{"compound": "SrMgAgSn2", "space_group": "I-4m2", "method": "r2SCAN meta-GGA", "ρλ product along the least favorable axis [×10⁻¹⁶ Ω m²]": 34.7}
{"compound": "Pd6Cu5P", "space_group": "Immm", "method": "r2SCAN meta-GGA", "ρλ product along the least favorable axis [×10⁻¹⁶ Ω m²]": 18.4}